Relaxed structures from a DFT study of the reaction O-SnBr3* + H2O → O-SnBr2(OH)* + HBr (co-reactant's ligand exchange; following O-H* + SnBr4 → O-SnBr3* + HBr; the grafted Sn is bonded to one O and one OH of the surface) on hydroxylated rutile SnO2(110), with 4.7 terminal OH and 4.7 bridging OH per nm²

They can include metastable forms and reference structures, such as a clean host or a free molecule. Learned potentials proposed many of the starting structures, and made any amorphous part.

A slab (Br2H24O109Sn49), relaxed in r2SCAN+rVV10 with the first 90 atoms held:
184
Lattice="11.7086 0 0 4.0184 10.9974 0 0 0 32.5" pbc="T T F"
H 0.828 0.143 6.003
H 3.453 1.976 6.006
H 6.062 3.806 6
H 8.692 5.643 6.003
H 11.317 7.475 6.007
H 13.927 9.304 6.001
O 2.922 1.295 6.444
O 5.537 3.125 6.444
O 8.164 4.962 6.444
O 10.786 6.794 6.445
O 13.402 8.622 6.445
O 4.319 10.459 6.444
H 6.565 1.755 6.693
H 9.187 3.588 6.692
H 11.807 5.422 6.694
H 2.718 7.256 6.695
H 5.341 9.089 6.694
H 7.963 10.921 6.693
O 7.095 1.01 7.107
O 9.716 2.843 7.107
O 12.337 4.676 7.109
O 3.249 6.51 7.108
O 5.871 8.343 7.108
O 8.492 10.176 7.108
O 9.669 0.12 8.24
O 12.29 1.953 8.241
O 3.202 3.786 8.242
O 5.824 5.618 8.24
O 8.445 7.452 8.241
O 11.066 9.284 8.242
Sn 2.659 1.777 8.392
Sn 5.279 3.61 8.392
Sn 7.901 5.443 8.391
Sn 10.522 7.275 8.392
Sn 13.143 9.109 8.392
Sn 4.056 10.942 8.392
Sn 8.5 1.793 8.464
Sn 11.122 3.626 8.466
Sn 2.034 5.459 8.466
Sn 4.655 7.292 8.465
Sn 7.277 9.125 8.466
Sn 9.898 10.958 8.466
O 4.719 1.633 8.638
O 7.339 3.466 8.635
O 9.961 5.299 8.638
O 12.582 7.132 8.638
O 3.494 8.965 8.635
O 6.116 10.798 8.637
O 7.262 0.776 9.745
O 9.883 2.609 9.745
O 12.504 4.442 9.746
O 3.417 6.274 9.746
O 6.038 8.107 9.745
O 8.659 9.94 9.746
O 11.658 0.071 10.449
O 5.192 3.738 10.449
O 7.813 5.57 10.449
O 2.571 1.904 10.45
O 10.434 7.403 10.45
O 13.056 9.236 10.45
Sn 1.314 0.911 11.747
O 5.114 1.058 11.712
Sn 3.936 2.744 11.747
O 7.735 2.891 11.712
Sn 6.556 4.577 11.747
O 10.356 4.724 11.713
Sn 9.178 6.41 11.747
O 12.977 6.557 11.713
Sn 11.799 8.243 11.747
O 3.89 8.39 11.713
Sn 14.42 10.076 11.748
O 6.511 10.223 11.714
Sn 7.173 0.904 11.802
Sn 9.794 2.737 11.802
Sn 12.415 4.57 11.802
Sn 3.328 6.403 11.802
Sn 5.949 8.236 11.802
Sn 8.57 10.069 11.802
O 9.226 0.759 11.857
O 11.847 2.592 11.857
O 2.76 4.425 11.858
O 5.381 6.258 11.858
O 8.002 8.091 11.858
O 10.623 9.924 11.857
O 2.657 1.782 13.054
O 5.278 3.615 13.054
O 7.899 5.448 13.054
O 10.52 7.28 13.054
O 13.141 9.114 13.054
O 4.054 10.947 13.054
O 7.125 0.972 13.849
O 9.748 2.805 13.849
O 12.363 4.639 13.849
O 3.277 6.475 13.844
O 5.902 8.309 13.846
O 8.523 10.139 13.848
O 12.264 2 15.05
O 3.174 3.83 15.042
O 5.797 5.664 15.044
Sn 11.696 0.02 15.099
O 9.642 0.162 15.055
Sn 2.609 1.851 15.1
Sn 5.229 3.684 15.099
Sn 7.851 5.517 15.101
Sn 13.707 5.508 15.146
Sn 4.622 7.345 15.144
Sn 10.472 7.349 15.101
O 8.418 7.496 15.051
Sn 13.092 9.182 15.104
O 11.04 9.326 15.052
Sn 5.844 0.012 15.16
O 4.667 1.698 15.187
Sn 8.467 1.846 15.156
O 7.288 3.531 15.187
Sn 11.088 3.68 15.162
O 9.91 5.364 15.185
O 12.532 7.196 15.194
O 3.442 9.029 15.189
Sn 7.244 9.179 15.155
O 6.064 10.863 15.185
O 3.361 6.35 16.438
O 5.977 8.189 16.448
O 7.212 0.849 16.451
O 9.831 2.689 16.452
O 12.451 4.538 16.462
O 8.602 10.014 16.455
O 11.62 0.136 17.154
O 2.522 1.976 17.155
O 5.14 3.809 17.151
O 7.771 5.636 17.156
O 10.398 7.456 17.162
O 13.008 9.292 17.169
O 5.064 1.112 18.257
O 7.687 2.947 18.261
O 10.312 4.787 18.271
O 3.815 8.439 18.279
O 6.457 10.28 18.272
Sn 1.286 0.961 18.439
Sn 3.909 2.784 18.435
Sn 6.53 4.614 18.433
Sn 9.144 6.454 18.443
O 12.961 6.632 18.354
Sn 11.76 8.287 18.446
Sn 14.39 10.132 18.428
Sn 7.126 0.967 18.511
Sn 9.745 2.812 18.511
Sn 12.371 4.64 18.526
Sn 3.299 6.459 18.482
Sn 5.895 8.304 18.501
Sn 8.516 10.137 18.52
O 9.208 0.809 18.632
O 5.368 6.292 18.617
O 10.587 9.956 18.638
O 11.824 2.632 18.653
O 2.74 4.465 18.655
O 7.974 8.128 18.66
O 2.689 1.741 19.793
O 5.31 3.567 19.779
O 7.923 5.41 19.796
O 10.553 7.237 19.803
O 13.093 9.199 19.784
O 4.079 10.912 19.79
H 3.216 1.002 20.222
H 5.835 2.835 20.216
H 8.45 4.669 20.222
H 11.08 6.493 20.223
H 4.595 10.169 20.212
O 5.562 8.701 20.429
O 6.874 1.441 20.455
O 9.487 3.293 20.457
O 12.109 5.105 20.471
O 3.259 6.778 20.516
O 8.287 10.645 20.462
H 13.465 8.75 20.565
H 6.332 0.767 20.892
H 8.976 2.607 20.91
H 11.582 4.423 20.912
H 2.823 6.041 20.971
H 7.847 9.956 20.982
Sn 4.83 7.595 21.878
O 4.991 5.672 22.223
Br 14.62 8.904 22.83
H 5.629 5.542 22.936
Br 6.68 8.281 23.472

A slab (Br2H24O109Sn49), relaxed in r2SCAN+rVV10 with the first 90 atoms held:
184
Lattice="11.7086 0 0 4.0184 10.9974 0 0 0 32.5" pbc="T T F"
H 0.828 0.143 6.003
H 3.453 1.976 6.006
H 6.062 3.806 6
H 8.692 5.643 6.003
H 11.317 7.475 6.007
H 13.927 9.304 6.001
O 2.922 1.295 6.444
O 5.537 3.125 6.444
O 8.164 4.962 6.444
O 10.786 6.794 6.445
O 13.402 8.622 6.445
O 4.319 10.459 6.444
H 6.565 1.755 6.693
H 9.187 3.588 6.692
H 11.807 5.422 6.694
H 2.718 7.256 6.695
H 5.341 9.089 6.694
H 7.963 10.921 6.693
O 7.095 1.01 7.107
O 9.716 2.843 7.107
O 12.337 4.676 7.109
O 3.249 6.51 7.108
O 5.871 8.343 7.108
O 8.492 10.176 7.108
O 9.669 0.12 8.24
O 12.29 1.953 8.241
O 3.202 3.786 8.242
O 5.824 5.618 8.24
O 8.445 7.452 8.241
O 11.066 9.284 8.242
Sn 2.659 1.777 8.392
Sn 5.279 3.61 8.392
Sn 7.901 5.443 8.391
Sn 10.522 7.275 8.392
Sn 13.143 9.109 8.392
Sn 4.056 10.942 8.392
Sn 8.5 1.793 8.464
Sn 11.122 3.626 8.466
Sn 2.034 5.459 8.466
Sn 4.655 7.292 8.465
Sn 7.277 9.125 8.466
Sn 9.898 10.958 8.466
O 4.719 1.633 8.638
O 7.339 3.466 8.635
O 9.961 5.299 8.638
O 12.582 7.132 8.638
O 3.494 8.965 8.635
O 6.116 10.798 8.637
O 7.262 0.776 9.745
O 9.883 2.609 9.745
O 12.504 4.442 9.746
O 3.417 6.274 9.746
O 6.038 8.107 9.745
O 8.659 9.94 9.746
O 11.658 0.071 10.449
O 5.192 3.738 10.449
O 7.813 5.57 10.449
O 2.571 1.904 10.45
O 10.434 7.403 10.45
O 13.056 9.236 10.45
Sn 1.314 0.911 11.747
O 5.114 1.058 11.712
Sn 3.936 2.744 11.747
O 7.735 2.891 11.712
Sn 6.556 4.577 11.747
O 10.356 4.724 11.713
Sn 9.178 6.41 11.747
O 12.977 6.557 11.713
Sn 11.799 8.243 11.747
O 3.89 8.39 11.713
Sn 14.42 10.076 11.748
O 6.511 10.223 11.714
Sn 7.173 0.904 11.802
Sn 9.794 2.737 11.802
Sn 12.415 4.57 11.802
Sn 3.328 6.403 11.802
Sn 5.949 8.236 11.802
Sn 8.57 10.069 11.802
O 9.226 0.759 11.857
O 11.847 2.592 11.857
O 2.76 4.425 11.858
O 5.381 6.258 11.858
O 8.002 8.091 11.858
O 10.623 9.924 11.857
O 2.657 1.782 13.054
O 5.278 3.615 13.054
O 7.899 5.448 13.054
O 10.52 7.28 13.054
O 13.141 9.114 13.054
O 4.054 10.947 13.054
O 7.125 0.972 13.849
O 9.747 2.805 13.849
O 12.363 4.635 13.845
O 3.28 6.474 13.841
O 5.905 8.308 13.847
O 8.521 10.137 13.85
O 3.175 3.828 15.044
O 5.8 5.664 15.046
Sn 11.696 0.018 15.1
O 9.643 0.162 15.055
Sn 2.609 1.848 15.098
O 12.264 1.998 15.052
Sn 5.23 3.684 15.098
Sn 7.853 5.517 15.101
Sn 13.706 5.506 15.138
Sn 4.627 7.347 15.144
Sn 10.473 7.35 15.106
O 8.42 7.496 15.056
Sn 13.092 9.181 15.104
O 11.039 9.326 15.051
Sn 5.844 0.01 15.159
O 4.667 1.697 15.185
Sn 8.467 1.845 15.158
O 7.289 3.531 15.185
Sn 11.087 3.679 15.159
O 9.912 5.365 15.184
O 12.532 7.194 15.187
O 3.443 9.028 15.187
Sn 7.243 9.177 15.161
O 6.063 10.861 15.184
O 3.36 6.352 16.425
O 7.211 0.848 16.451
O 9.831 2.695 16.453
O 12.446 4.54 16.456
O 5.974 8.193 16.457
O 8.599 10.017 16.459
O 5.147 3.803 17.149
O 11.62 0.128 17.158
O 2.527 1.959 17.152
O 7.783 5.634 17.156
O 10.407 7.46 17.172
O 13.009 9.288 17.163
O 5.067 1.112 18.263
O 7.686 2.945 18.259
O 10.32 4.791 18.29
O 3.816 8.428 18.302
O 6.45 10.271 18.297
Sn 1.284 0.961 18.437
Sn 3.912 2.78 18.429
Sn 6.535 4.613 18.429
Sn 9.149 6.458 18.447
O 12.966 6.63 18.351
Sn 14.383 10.127 18.433
Sn 7.13 0.964 18.511
Sn 9.745 2.815 18.514
Sn 12.375 4.639 18.518
Sn 3.303 6.443 18.459
Sn 5.892 8.294 18.524
Sn 11.773 8.293 18.465
Sn 8.514 10.137 18.521
O 9.211 0.816 18.626
O 2.739 4.451 18.606
O 5.369 6.285 18.598
O 10.583 9.957 18.643
O 11.826 2.634 18.655
O 7.971 8.127 18.676
O 2.687 1.748 19.791
O 5.309 3.574 19.782
O 7.928 5.408 19.793
O 10.556 7.242 19.814
O 13.106 9.202 19.77
O 4.079 10.92 19.796
H 3.215 1.009 20.22
H 5.836 2.84 20.213
H 8.453 4.667 20.221
H 11.087 6.509 20.239
H 4.614 10.188 20.209
O 6.878 1.445 20.457
O 9.474 3.286 20.46
O 12.183 5.126 20.473
O 3.31 6.588 20.503
O 5.545 8.67 20.466
O 8.277 10.648 20.465
H 13.497 8.899 20.66
H 6.333 0.775 20.895
H 8.936 2.609 20.895
H 2.557 6.125 20.905
H 11.713 4.437 20.961
H 7.786 9.977 20.96
Sn 4.452 7.832 21.868
O 14.308 8.627 21.957
H 14.288 9.335 22.612
Br 5.215 5.736 22.93
Br 5.256 9.492 23.609

A slab (Br2H24O109Sn49), relaxed in r2SCAN+rVV10 with the first 90 atoms held:
184
Lattice="11.7086 0 0 4.0184 10.9974 0 0 0 32.5" pbc="T T F"
H 0.828 0.143 6.003
H 3.453 1.976 6.006
H 6.062 3.806 6
H 8.692 5.643 6.003
H 11.317 7.475 6.007
H 13.927 9.304 6.001
O 2.922 1.295 6.444
O 5.537 3.125 6.444
O 8.164 4.962 6.444
O 10.786 6.794 6.445
O 13.402 8.622 6.445
O 4.319 10.459 6.444
H 6.565 1.755 6.693
H 9.187 3.588 6.692
H 11.807 5.422 6.694
H 2.718 7.256 6.695
H 5.341 9.089 6.694
H 7.963 10.921 6.693
O 7.095 1.01 7.107
O 9.716 2.843 7.107
O 12.337 4.676 7.109
O 3.249 6.51 7.108
O 5.871 8.343 7.108
O 8.492 10.176 7.108
O 9.669 0.12 8.24
O 12.29 1.953 8.241
O 3.202 3.786 8.242
O 5.824 5.618 8.24
O 8.445 7.452 8.241
O 11.066 9.284 8.242
Sn 2.659 1.777 8.392
Sn 5.279 3.61 8.392
Sn 7.901 5.443 8.391
Sn 10.522 7.275 8.392
Sn 13.143 9.109 8.392
Sn 4.056 10.942 8.392
Sn 8.5 1.793 8.464
Sn 11.122 3.626 8.466
Sn 2.034 5.459 8.466
Sn 4.655 7.292 8.465
Sn 7.277 9.125 8.466
Sn 9.898 10.958 8.466
O 4.719 1.633 8.638
O 7.339 3.466 8.635
O 9.961 5.299 8.638
O 12.582 7.132 8.638
O 3.494 8.965 8.635
O 6.116 10.798 8.637
O 7.262 0.776 9.745
O 9.883 2.609 9.745
O 12.504 4.442 9.746
O 3.417 6.274 9.746
O 6.038 8.107 9.745
O 8.659 9.94 9.746
O 11.658 0.071 10.449
O 5.192 3.738 10.449
O 7.813 5.57 10.449
O 2.571 1.904 10.45
O 10.434 7.403 10.45
O 13.056 9.236 10.45
Sn 1.314 0.911 11.747
O 5.114 1.058 11.712
Sn 3.936 2.744 11.747
O 7.735 2.891 11.712
Sn 6.556 4.577 11.747
O 10.356 4.724 11.713
Sn 9.178 6.41 11.747
O 12.977 6.557 11.713
Sn 11.799 8.243 11.747
O 3.89 8.39 11.713
Sn 14.42 10.076 11.748
O 6.511 10.223 11.714
Sn 7.173 0.904 11.802
Sn 9.794 2.737 11.802
Sn 12.415 4.57 11.802
Sn 3.328 6.403 11.802
Sn 5.949 8.236 11.802
Sn 8.57 10.069 11.802
O 9.226 0.759 11.857
O 11.847 2.592 11.857
O 2.76 4.425 11.858
O 5.381 6.258 11.858
O 8.002 8.091 11.858
O 10.623 9.924 11.857
O 2.657 1.782 13.054
O 5.278 3.615 13.054
O 7.899 5.448 13.054
O 10.52 7.28 13.054
O 13.141 9.114 13.054
O 4.054 10.947 13.054
O 7.125 0.972 13.849
O 9.747 2.805 13.849
O 12.363 4.635 13.845
O 3.28 6.474 13.841
O 5.905 8.308 13.847
O 8.521 10.137 13.85
O 3.175 3.828 15.043
O 5.799 5.664 15.046
Sn 11.696 0.018 15.1
O 9.643 0.162 15.055
Sn 2.609 1.849 15.098
O 12.264 1.998 15.052
Sn 5.23 3.684 15.098
Sn 7.853 5.517 15.1
Sn 13.706 5.507 15.138
Sn 4.626 7.347 15.144
Sn 10.473 7.35 15.106
O 8.42 7.496 15.056
Sn 13.092 9.181 15.104
O 11.039 9.326 15.05
Sn 5.844 0.011 15.159
O 4.667 1.697 15.185
Sn 8.467 1.845 15.158
O 7.289 3.531 15.185
Sn 11.087 3.679 15.159
O 9.912 5.365 15.184
O 12.532 7.194 15.187
O 3.442 9.028 15.187
Sn 7.243 9.177 15.161
O 6.063 10.861 15.184
O 3.36 6.352 16.426
O 7.21 0.848 16.452
O 9.83 2.695 16.453
O 12.447 4.54 16.455
O 5.974 8.193 16.457
O 8.599 10.017 16.459
O 5.147 3.803 17.149
O 11.62 0.128 17.157
O 2.527 1.96 17.152
O 7.782 5.634 17.155
O 10.407 7.461 17.171
O 13.008 9.288 17.164
O 5.068 1.112 18.264
O 7.686 2.946 18.259
O 10.32 4.791 18.288
O 3.816 8.429 18.302
O 6.451 10.271 18.295
Sn 1.284 0.961 18.437
Sn 3.912 2.78 18.429
Sn 6.535 4.613 18.429
Sn 9.149 6.459 18.445
O 12.966 6.63 18.352
Sn 14.383 10.127 18.432
Sn 7.13 0.964 18.512
Sn 9.745 2.815 18.514
Sn 12.375 4.638 18.518
Sn 3.302 6.444 18.461
Sn 5.892 8.294 18.523
Sn 11.773 8.293 18.467
Sn 8.514 10.137 18.522
O 9.211 0.816 18.626
O 2.739 4.451 18.608
O 5.369 6.285 18.599
O 10.583 9.957 18.645
O 11.825 2.634 18.655
O 7.971 8.127 18.674
O 2.687 1.749 19.79
O 5.309 3.575 19.782
O 7.928 5.408 19.792
O 10.555 7.239 19.813
O 13.106 9.204 19.771
O 4.079 10.921 19.795
H 3.214 1.009 20.221
H 5.836 2.841 20.214
H 8.454 4.667 20.219
H 11.084 6.502 20.234
H 4.614 10.189 20.208
O 6.881 1.446 20.457
O 9.475 3.287 20.46
O 12.178 5.124 20.472
O 3.306 6.598 20.504
O 5.549 8.671 20.465
O 8.275 10.646 20.465
H 13.498 8.904 20.66
H 6.339 0.776 20.899
H 8.935 2.611 20.894
H 2.559 6.127 20.909
H 11.704 4.434 20.957
H 7.783 9.975 20.958
Sn 4.459 7.834 21.869
O 14.322 8.643 21.962
H 14.316 9.358 22.611
Br 5.213 5.732 22.927
Br 5.279 9.486 23.609
